AsGa₄NP₂ in P3m1, #156 by r2SCAN+D3(BJ)+SOC (remark: doubtful: it includes the strain energy of another functional's geometry) → E_f -0.31 eV/atom
Sn2S3Te in P3m1, Sb substituting for Te, 1 in 4 by PET-MAD-S 1.6 (machine-learned potential) (remark: doubtful: it includes the strain energy of another functional's geometry) → energy of substitution 0.69 eV
Al3GaS6 in Cm by DFT-LDA (remark: doubtful: it includes the strain energy of another functional's geometry) → excess enthalpy over a mechanical mixture of I41md Ga₂S₃ and I41md Al₂S₃ 1.491 meV/atom
V3O7 in Pmmn, neutral V vacancy (8-fold site), 40-atom cell by r2SCAN+D3(BJ) → M_tot per cell 1 Bohr magnetons